Calculated properties

We ran r2SCAN on BaPdH₂ (No. 123) and found that its crystal density is 6.62 g/cc, its formation energy ΔE_cp relative to the most competing phases is 41 meV per atom, its energy of cohesion is 3.25 eV atom⁻¹ and its Fermi-level density of states is 0.20 per eV per atom.
When Cu₄HgCdS₄ (No. 5) is calculated with r2SCAN, the crystal density is 6.10 g/cc, the formation energy ΔE_cp relative to the most competing phases is 41 meV per atom and the energy of cohesion is 3.21 eV atom⁻¹.
When AuAl5S8 (F-43m) is calculated with r²SCAN+rVV10, the crystal density is 3.83 g/cc, the formation energy ΔE_cp relative to the most competing phases is 47 meV per atom and the energy of cohesion is 4.46 eV atom⁻¹.
We ran r²SCAN+rVV10 on SrAuBi (No. 129) and found that its crystal density is 9.24 g/cc, its energy of cohesion is 3.47 eV atom⁻¹ and its Fermi-level density of states is 0.198 per eV per atom.
We ran PBE on RbRu2P2 (I4/mmm) and found that its crystal density is 5.29 g/cc, its formation energy ΔE_cp relative to the most competing phases is -174 meV per atom, its energy of cohesion is 4.88 eV atom⁻¹ and its Fermi-level density of states is 0.48 per eV per atom.
When MgAl2Si2 (P-3m1) is calculated with r2SCAN, the crystal density is 2.34 g/cc, the formation energy ΔE_cp relative to the most competing phases is 38 meV per atom, the energy of cohesion is 3.67 eV atom⁻¹ and the Fermi-level density of states is 0.13 per eV per atom.
When Cs₃LaAsO₃(AsO₄) (No. 156) is calculated with r2SCAN, the crystal density is 4.86 g/cc and the energy of cohesion is 4.62 eV atom⁻¹.
When GdOBr (No. 129) is calculated with r²SCAN+rVV10, the crystal density is 6.89 g/cc, the formation energy ΔE_cp relative to the most competing phases is -133 meV per atom and the energy of cohesion is 6.09 eV atom⁻¹.
We ran r2SCAN on AcZrTa₅W₃ (No. 129) and found that its crystal density is 14.84 g/cc, its energy of cohesion is 7.27 eV atom⁻¹ and its Fermi-level density of states is 0.867 per eV per atom.
We ran vdW-DF-cx on HfSe₃ (No. 11) and found that its crystal density is 7.56 g/cc, its formation energy ΔE_cp relative to the most competing phases is -38 meV per atom and its Fermi-level density of states is 0.17 per eV per atom.
We ran r2SCAN on CuIn (No. 12) and found that its crystal density is 8.57 g/cc, its formation energy ΔE_cp relative to the most competing phases is 22 meV per atom, its energy of cohesion is 3.18 eV atom⁻¹ and its Fermi-level density of states is 0.24 per eV per atom.
When SmIr₃B₂ (No. 191) is calculated with r2SCAN, the crystal density is 15.28 g/cc, the formation energy ΔE_cp relative to the most competing phases is 20 meV per atom and the Fermi-level density of states is 0.30 per eV per atom.
When PbTiO3 (P4mm) is measured, the density is 7.9 g/cm³ (single crystal). When tetragonal PbTiO₃ is calculated with r2SCAN, the crystal density is 7.60 g/cc, the formation energy ΔE_cp relative to the most competing phases is -27 meV per atom and the energy of cohesion is 5.75 eV atom⁻¹.
We ran PBE on RaPt2 (P6/mmm) and found that its crystal density is 12.37 g/cc, its energy of cohesion is 4.78 eV atom⁻¹ and its Fermi-level density of states is 0.18 per eV per atom.
When Co₂GaAl (No. 225) is calculated with r2SCAN, the crystal density is 7.74 g/cc, the formation energy ΔE_cp relative to the most competing phases is 2 meV per atom, the energy of cohesion is 4.33 eV atom⁻¹ and the Fermi-level density of states is 0.21 per eV per atom.
We ran r²SCAN+rVV10 on AgZn₂GaS₄ (No. 82) and found that its crystal density is 4.48 g/cc, its formation energy ΔE_cp relative to the most competing phases is 22 meV per atom and its energy of cohesion is 3.51 eV atom⁻¹.
When CsPt (No. 221) is calculated with PBE, the crystal density is 8.16 g/cc, the formation energy ΔE_cp relative to the most competing phases is 803 meV per atom, the energy of cohesion is 2.36 eV atom⁻¹ and the Fermi-level density of states is 1.13 per eV per atom.
When TlCdAsS3 (Pmn21) is calculated with r²SCAN+rVV10, the crystal density is 5.00 g/cc, the formation energy ΔE_cp relative to the most competing phases is 38 meV per atom and the energy of cohesion is 3.11 eV atom⁻¹.
In the lab, Mo5SiB2 (I4/mcm) shows a density of 8.8 g/cm³ (T2, tetragonal D8). We ran r²SCAN+rVV10 on T2-Mo₅SiB₂ and found that its crystal density is 8.79 g/cc, its formation energy ΔE_cp relative to the most competing phases is 4 meV per atom, its energy of cohesion is 6.36 eV atom⁻¹ and its Fermi-level density of states is 0.57 per eV per atom.
We ran r2SCAN on ThPa4 (P4/nmm) and found that its crystal density is 14.71 g/cc, its energy of cohesion is 6.23 eV atom⁻¹ and its Fermi-level density of states is 2.065 per eV per atom.
When AlTeI (No. 59) is calculated with rev-vdW-DF2, the crystal density is 4.39 g/cc and the formation energy ΔE_cp relative to the most competing phases is 130 meV per atom.
We ran r2SCAN on La₂PdZn (No. 225) and found that its crystal density is 7.28 g/cc, its energy of cohesion is 3.87 eV atom⁻¹ and its Fermi-level density of states is 0.736 per eV per atom.
When ZrTe₂Se (No. 11) is calculated with rev-vdW-DF2, the crystal density is 6.41 g/cc, the formation energy ΔE_cp relative to the most competing phases is 43 meV per atom and the Fermi-level density of states is 0.26 per eV per atom.
When PbCd(BO₃)₂ (No. 148) is calculated with r²SCAN+rVV10, the crystal density is 6.50 g/cc, the formation energy ΔE_cp relative to the most competing phases is -15 meV per atom and the energy of cohesion is 5.35 eV atom⁻¹.